When a sheet of TiSnS2Se2 (-0.5% equibiaxial in-plane strain) is calculated with DFT (LDA), the average nearest-neighbor distance ⟨d_NN⟩ is 2.475 Å, the vertical height h between the lowest and highest atoms is 3.176 Å, the d_min(Se–first shell) is 2.539 Å and the maximum first-shell Se–neighbour separation r_max is 2.700 Å.
When CrTiN2 (P4/mmm) (lattice fixed to that of CrZrN2) is calculated with DFT-PBEsol, the average nearest-neighbor distance ⟨d_NN⟩ is 2.177 Å and the average distance from the Ti site to its 6 nearest neighbors is 2.193 Å.
When GeBiGaTe4 (I-4m2) (lattice fixed to that of GeBiSbTe4) is calculated with DFT-PBE, the average nearest-neighbor distance ⟨d_NN⟩ is 2.911 Å and the average distance from the Ga site to its 6 nearest neighbors is 2.989 Å.
We ran rev-vdW-DF2 on Sn2Si4C3Ge3 (P3m1) (+1.6% uniaxial strain along [1-100], other dimensions held) and found that its average nearest-neighbor distance ⟨d_NN⟩ is 2.137 Å, its d_min(Sn–first shell) is 2.107 Å and its maximum first-shell Sn–neighbour separation r_max is 2.286 Å.